Formula  Symmetry  Case  Theory  Remark  Oxygen-17 hyperfine interaction tensor eigenvalue closest to zero [MHz]  Principal component of A(¹⁷O) with the second-largest magnitude [MHz]  ¹⁷O A-tensor eigenvalue of largest magnitude [MHz]  A$_{iso}$^core(¹⁷O) [MHz]
baddeleyite (zirconium oxide)  -  Ge-for-Zr substitution next to a Hf-for-Zr substitution, charge +1, spin 1/2, about C1 symmetry, nucleus: O with 3 Zr at 2.06 to 2.15 Å, 2.62 Å from the atom with the most spin  DFT-HSE06  -  1.00  1.27  -35.2  10.2
monoclinic HfO2  P21/c  Si on Hf's site next to Sn on Hf's site, charge +1, spin 1/2, about C1 symmetry, nucleus: O with 4 Hf at 2.14 to 2.31 Å, 2.48 Å from the atom with the most spin  DFT-HSE06  -  -7.61  -7.77  -31.0  6.22
alpha-aluminium oxide  -  Ca-for-Al substitution next to a Ge-for-Al substitution, charge +2, spin 1, about C1 symmetry, nucleus: O with 4 Al at 1.87 to 2.19 Å and 1 O at 2.14 Å, with the most spin  DFT-HSE06  -  14.8  14.9  -115  36.3
HfZrO4  Pc  Ga on Hf's site next to Ga on Hf's site, polar orthorhombic phase, Hf and Zr in alternate (001) planes, charge -1, spin 1/2, about C1 symmetry, nucleus: O with 1 Hf at 2.04 Å, 1 Ga at 2.16 Å, 1 Zr at 2.16 Å and 1 O at 2.27 Å, 2.27 Å from the atom with the most spin  DFT-HSE06  this charge is never the stable one  -22.3  -23.5  -151  36.4